Computed values

formula & symmetry & method & remark & incompressibility [GPa] \\
\hline
rhombohedral CdB₂SiO₆ & R-3, #148 & HSE06 & - & 174 \\
cubic ZnY₃N & Pm-3m, #221 & PET-MAD-S 1.6 (machine-learned potential) & - & 77 \\
rhombohedral Li₂MgHgN₂ & R3m, #160 & PET-OMat-S (machine-learned potential) & - & 84 \\
monoclinic Sn₂Si₅Ge & Pm, #6 & GGA-PBEsol & - & 71 \\
rhombohedral Sc₂TeS & R3m, #160 & GGA-PBEsol & - & 90 \\
monoclinic MgCdZn₂Te₄ & Cm, #8 & SevenNet-0+D3(BJ) (machine-learned potential) & - & 44 \\
rhombohedral Ba₂AuAs & R-3m, #166 & GGA-PBEsol & - & 28 \\
tetragonal NbVMo₂ & P4/mmm, #123 & GGA-PBEsol & - & 235 \\
orthorhombic Hf₂SnGeO₈ & C222, #21 & SevenNet-0+D3(BJ) (machine-learned potential) & - & 167 \\
Hf2AlSiGe & Imm2 & PET-OMat-S (machine-learned potential) & - & 128 \\
cubic TaPtCu₄ & F-43m, #216 & HSE06 & - & 202 \\
orthorhombic ScSbO₄ & Cmmm, #65 & MACE-MPA-0 (machine-learned potential) & - & 161 \\
tetragonal CsKCaH₄ & I4mm, #107 & PBEsol+D3(BJ) & - & 20 \\
tetragonal W₂RuPt & P4/mmm, #123 & r²SCAN & - & 329 \\
Zn3HgS3Te & Pmm2 & Stillinger-Weber (force field) & - & 81 \\
tetragonal Ga₃BP₄ & P-4m2, #115 & MACE-MPA-0 (machine-learned potential) & - & 88 \\
tetragonal CuInSnTe₄ & I-4, #82 & LDA & - & 32 \\
cubic Ca₄Po₃S & Pm-3m, #221 & GGA-PBEsol & - & 40 \\
La5Ag & P4/mmm & GGA-PBEsol & - & 32 \\
tetragonal CrMoNi₁₀ & I4/mmm, #139 & PET-OMat-S (machine-learned potential) & - & 204 \\
hexagonal CaAg₃Zn₂ & P6/mmm, #191 & GGA-PBEsol & - & 82 \\
HfTaNbAu & I4/mmm & HSE06 & - & 170 \\
hexagonal Hf₂CrN & P6₃/mmc, #194 & MACE-MPA-0 (machine-learned potential) & not the ground state & 128 \\
Ti2W5 & R-3m & GGA-PBEsol & - & 254 \\
monoclinic sodium lanthanum titanate & C2/m, #12 & GGA-PBEsol & - & 70 \\
monoclinic Rb₂HfF₄Cl₂ & C2/m, #12 & SevenNet-0 (machine-learned potential) & - & 15 \\
tetragonal AgCuAl₂Se₄ & I-4, #82 & LC-ωPBE & - & 71 \\
hexagonal ScInS₂ & P6₃/mmc, #194 & PET-OMAD-S (machine-learned potential) & - & 53 \\
rhombohedral CdHg₂ZnTe₄ & R3m, #160 & PET-OMat-S (machine-learned potential) & - & 35 \\
tetragonal Nb₂MoZn & P4/mmm, #123 & HSE06 & - & 185 \\
rhombohedral YTl₂InCl₆ & R3, #146 & PET-OMat-S (machine-learned potential) & - & 15 \\
cubic In₄Bi₃P & P-43m, #215 & r²SCAN & - & 41 \\